Calculated properties

formula & space group & system & functional & remark & result \\
\hline
c-Si & - & W_Si defect, most stable configuration of each charge state & HSE06 & a charge isn't stable at this strain & change in defect formation energy at -2% biaxial strain in the (001) plane, most favorable orientation, charge state -1, Fermi level at the VBM -101 meV; change in defect formation energy at +2% biaxial strain in the (001) plane, most favorable orientation, charge state -1, Fermi level at the VBM -311 meV \\
(111) slab in vacuum with 5 cation layers cut from bulk rhombohedral HfO₂ (space group R3) & - & indexed on a 5.1 × 5.1 × 5.1 Å cell, 1×2 cell, with 1 × (O²⁻ added on the positive face and O²⁻ taken off on the negative face) per 88 Å² cell, faces named by its polarization as cut & LDA on r2SCAN+rVV10 geometries & not checked against measurements; the film left that phase as it relaxed, and what it became depends on the search & surface excess energy per unit area relative to the parent crystal, averaged over both sides 1.065 J m-2; E_rel (reference: bulk monoclinic P21/c) 475.7 meV per cation; ΔE_vac (P+ surface minus P− surface) 0.00 eV \\
gas-phase reaction Al(Me-amd)Cl2 → Al(Me-amd)Cl + Cl & - & Me-amd: N,N'-dimethylacetamidinate & a collision-limit estimate on CCSD(T)//PBE0-D3(BJ) with Lindemann falloff & not checked against measurements & log10 of the upper limit to the rate constant in s⁻¹ at 300 °C in 100 Pa of N₂ -29.6 \\
the reaction Ru(tmm)(CO)3(g) → Ru(s) + 2 C2H2(g) + 3 CO(g) + H2(g) & - & tmm: trimethylenemethane & RPBE//rev-vdW-DF2 & this method missed its lab check, putting depositions too far uphill & ΔE_el for the reaction 6.42 eV; Gibbs free energy change at 200 °C for gaseous reactants and products each at 1 bar 2.35 eV; Gibbs free energy change at 300 °C for gaseous reactants and products each at 1 bar 1.61 eV; Gibbs free energy change at 400 °C for gaseous reactants and products each at 1 bar 0.87 eV \\
amorphous SiO₂ with 4.1×10¹⁴ OH/cm² & - & MoO2Cl2 adsorbed on a full inhibitor layer of ethanol (bound by EtOH + OH* → C2H5O* + H2O; 3.4 per nm²), supercell area of 1.45 nm² & ωB97M-V//r2SCAN+rVV10 & not checked against measurements; one patch of a glass that a learned potential made; the slab has a lower form & molecular adsorption energy (negative if bound) -0.62 eV \\
YAG (Y3Al5O12) & Ia-3d & As on O's site, with the pure elements as reservoirs & HSE06 & an unsure finite-size correction; not checked against measurements & E_form at the VBM (q = +5) -4.42 eV \\
the reaction Al(Me-amd)* → Al* + Me-amd* on Al/Ni-terminated NiAl(110) & - & Me-amd: N,N'-dimethylacetamidinate & r2SCAN+rVV10//rev-vdW-DF2 & this method puts whole depositions too far uphill & ΔE_rxn (species adsorbed separately) 1.29 eV \\
non-crystalline Si₃N₄ with 4.3 surface NH₂ and 4.3 surface NH per square nanometer & - & reaction PhCOOH → C7H5O2* + H* (PhCOOH = benzoic acid), A = 1.16 nm², P = 10 Pa & transition-state theory on ωB97M-V//r2SCAN+rVV10 & r2SCAN+rVV10 missed its lab check on sticking probabilities; its edge-sharing tetrahedra may be unusually reactive; no saddle was found; one patch of a glass that a learned potential made; the product can fall back, so it assumes a further step that takes 1 s; the slab has a lower form & log10 of the net rate per site in s⁻¹ at 150 °C, for this reaction in the absence of competing ones 1.2; log10 of the net rate per site in s⁻¹ at 250 °C, for this reaction in the absence of competing ones -1.8; log10 of the net rate per site in s⁻¹ at 350 °C, for this reaction in the absence of competing ones -3.8; log10 of the net rate per site in s⁻¹ at 450 °C, for this reaction in the absence of competing ones -5.2 \\
amorphous InGaZnO₄ (a-InGaZnO₄) & - & In atom (bonded to 6 O; 3.87 Å from the defect) at interstitial H (charge -1; as a hydroxyl; nearest metals Zn at 2.3 Å, Ga at 2.3 Å, In at 2.6 Å, Ga at 2.7 Å and Ga at 3.2 Å) & r²SCAN & such values missed their lab check, which had only other elements; a learned potential made the glass; it may ionize in a larger cell; metals trap two of the electrons, and in HSE06 such forms are almost never as stable as charge +1; includes a lasting rearrangement of the glass & ¹¹⁵In NMR quadrupolar coupling parameter C_Q 218 MHz; EFG asymmetry parameter η 0.06 \\
the reaction CH3NH* → CH3N* + H* on Si-terminated TaSi2(10-12) & - & - & harmonic transition-state theory on optB88-vdW//rev-vdW-DF2 & the same calculation in rev-vdW-DF2 missed its lab check on barriers & decadic logarithm of the forward rate coefficient in s⁻¹ at 200 °C 2.6; decadic logarithm of the forward rate coefficient in s⁻¹ at 300 °C 4.5; decadic logarithm of the forward rate coefficient in s⁻¹ at 400 °C 5.9; log10 of the reverse rate constant in s⁻¹ at 300 °C, per site at unit coverages 1.1 \\
one additional Ga atom in an sp²-bonded amorphous BN network & - & charge: +1, configurational average over supercells & r²SCAN & not checked against measurements; the glass is a bond-switching model; may be too low, as a lower state was found & barrier for 10 Å migration out of its deepest site 3.11 eV \\
elementary reaction Ta(CH₃)₃(NH₂)Cl₂* + H* → Ta(CH₃)₂(NH₂)Cl₂* + CH₄* on ε-TaN(101̄1) with N termination & - & - & optB88-vdW//rev-vdW-DF2 & this method puts whole depositions too far uphill; a bond is so stretched that an adsorbate may be little more than its pieces; a pose with a barely broken bond is lower & ΔE_rxn (species adsorbed separately) -1.69 eV \\
AlIr & Pm3̄m, #221 & suspended (110)-oriented film, 0.64 nm in thickness,, at 300 K, for charge transport in the [11̄0] direction in a slab of 3 atomic planes & PBEsol on rescaled r2SCAN geometries & not checked against measurements & ballistic Landauer conductance per unit width at μ − E_F = -0.2 eV 7.36 G₀/nm; ballistic Landauer conductance per unit width at μ − E_F = -0.1 eV 7.26 G₀/nm; ballistic Landauer conductance per unit width at μ − E_F = +0.1 eV 6.75 G₀/nm; ballistic Landauer conductance per unit width at μ − E_F = +0.2 eV 6.91 G₀/nm \\
the gas-phase dissociative electron attachment e⁻ + GeHMe3 → GeHMe2 + CH3⁻ & - & - & B2GP-PLYP-D3(BJ)//ωB97X-D3(BJ) & not checked against measurements & 0 K thermochemical limit for the reaction 3.41 eV \\
single Hf-for-Ti substitution 1.3 Å under the Al-terminated (110) face of γ-phase TiAl & - & indexed on the four-atom unit cell & RPBE on rescaled rev-vdW-DF2 geometries & the same calculation in rev-vdW-DF2 missed its lab check on pure metals & substitution energy of Hf for Ti relative to bulk Hf and bulk Ti 0.13 eV; energy of segregation from the corresponding site 4.2 Å deep to this site (negative if favorable) -0.11 eV \\
WAl₅ & P6₃22, #182 & W_Al defect, Al site, Wyckoff position 6g & RPBE + defect scattering theory & not checked against measurements; only the initial slope, as a whole at.% may add far less & direction-averaged residual resistivity per atomic percent in the dilute limit 87.7 μΩ cm per at.% \\
bare Cu(111) versus methylated amorphous SiO2 (a model of SiOCH), with 2.8 Si-CH3 and 1.4 OH per nm² & - & initial uptake of bis(cyclopentadienyl)cobalt after the inhibitor butanethiol (100 Pa; a layer with a one-molecule gap in each cell wherever it stays), precursor at 10 Pa & transition-state theory on r2SCAN+rVV10 (no better than guessing on published processes) & this method missed its lab check on sticking probabilities; first steps on ideal surfaces, not a film's selectivity; one patch of a glass that a learned potential made; the slab may have a lower form; this approach missed its lab check on selectivity; uptake on Cu(111) is rough & log10 of the uptake rate ratio of Cu(111) to SiOCH at 150 °C -12.5; log10 of the uptake rate ratio of Cu(111) to SiOCH at 250 °C -10.4 \\
reaction Ru(Me-amd)2(CO)2* → Ru(CH3NC(CH3)NCH2)(Me-amd)(CO)2* + H* on Al-terminated RuAl(100) & - & Me-amd: N,N'-dimethylacetamidinate & RPBE//rev-vdW-DF2 & this method puts whole depositions too far uphill & ΔE_rxn (species adsorbed separately) -1.55 eV \\
gaseous MoCl2Br & - & name: bromodichloromolybdenum & ωB97X-D3(BJ) & - & ZPE 0.088 eV \\
transfer of one CH₃CH(CH₃)O group from adsorbed Ti(CH₃CH(CH₃)O)4 to the Al-terminated Al₃Ti(110) surface to leave adsorbed Ti(CH₃CH(CH₃)O)3 & - & - & rev-vdW-DF2 & this method puts whole depositions too far uphill & ΔE_rxn (species adsorbed separately) 0.15 eV \\
H₃PO₄-promoted aqueous-phase hydrolysis of the Si-O linkage in the Si(OSiH₃)₂Cl-OSiH₃ cluster representing SiO₂ & - & 3 additional explicit H₂O, etchant at 1 mol L⁻¹, associative reaction path & r2SCAN-D4/SMD//B3LYP-D4 & this method missed its lab check & largest free energy barrier at 25 °C measured from the reactants or any preceding minimum 70.3 kJ mol⁻¹; log₁₀(k_TST/s⁻¹) per bond (25 °C, [etchant] = 1 M) 0.5 \\
2H-MoS₂ (P63/mmc) containing 2.3×10²¹ cm⁻³ substitutional Nb_Mo defects (12.5% of Mo sites) & - & bulk layered compound, periodic impurities in the neutral charge state, lattice vectors from r2SCAN+rVV10 before doping, SOC off & LAK on r2SCAN+rVV10 geometries & not checked against measurements & E_VBM − E_F (pristine host, rigid bands, equal hole concentration) 0.719 eV; density of states at E_F with the host bands unperturbed and E_F shifted to give the same hole concentration 8e+21 per eV per cm³ \\
the gas-phase reaction ZrCl3(acac) → ZrCl2(acac) + Cl & - & acac: acetylacetonato & PBE0-D3(BJ) & - & reactant Zr-Cl distance to the leaving group 2.369 Å; total Wiberg-Mayer bond order to the leaving ligand 0.94; relaxed force constant of the breaking bond 206 N/m; sum of Bader atomic charges over the leaving ligand in the reactant -0.65 e; D_e (frozen fragment geometries) 510 kJ mol⁻¹ \\
Mo & Im3̄m, #229 & [011̄] step (for a miscut toward (111)) on the (211) surface, obtained from the unreconstructed stepped (855) surface with single-layer steps and 11.7 Å terraces & RPBE on rescaled PBEsol geometries & the same calculation in r2SCAN+rVV10 missed its lab check; depends on the convention for the terraces' area, here their perpendicular projection & step formation energy E_step per unit cell along the step 310 meV; ledge energy per unit length 69.0 meV/Å \\